First-principles data

r²SCAN ΔSCF on r²SCAN+rVV10 geometries run on clean (001) face of HfO2 in the monoclinic phase, surface Hf atom (bonded to 5 O, and to F and C of the adsorbate; 1.4 Å below the adsorbate-free surface's top heavy atom) beside reacted hexafluorobutadiene (split into C4F4 (on Hf and O) and 2 × F (on Hf)), surface coverage 0.95 nm⁻² (remark: its lab check passed, but had no case like this; the surface is metastable, as it has a lower form; other products may be lower; less sure for a transition metal in a compound) finished: ΔE_B(Hf 4f7/2) relative to the substrate line = 0.28 eV, Hf 4f7/2 initial-state shift vs. the substrate line = 0.18 eV, final-state (screening) contribution to the Hf 4f7/2 binding energy shift from the substrate line = 0.10 eV
r²SCAN ΔSCF on r²SCAN+rVV10 geometries run on clean β-Ga2O3(010) surface, Hf atom (bonded to 3 N and C, and to 2 O of the surface) of intact adsorbed HfCp(NMe2)3, surface coverage 0.73 nm⁻² (remark: not checked against measurements; the surface is metastable, as it has a lower form; partly dissociated, with a bond stretched by over 18%; a bond of the surface opens; less sure for a transition metal in a compound) finished: Hf 4f7/2 CLS (reference: Hf coordinated to 3 N and 5 C in a free CpHf(NMe2)3 molecule) = 2.05 eV, initial-state part of the Hf 4f7/2 shift (relative to Hf bonded to 3 N and 5 C in gaseous HfCp(NMe2)3) = 3.03 eV, final-state (screening) part of the Hf 4f7/2 shift (relative to Hf bonded to 3 N and 5 C in gaseous HfCp(NMe2)3) = -0.98 eV
RPBE ΔSCF on r²SCAN+rVV10 geometries run on Ru(0001), with a full layer of H in fcc hollows, Hf atom (in a molecule with no bond to the surface; bonded to 4 I) of intact adsorbed HfI4, coverage 0.99 per nm² (remark: not checked against measurements; a charge-transfer final state, so the main line may lie higher; less sure for a transition metal in a compound) finished: XPS chemical shift of Hf 4f7/2 vs. Hf bonded to 4 I in HfI4(g) (adsorbate-free surface work function added) = -1.73 eV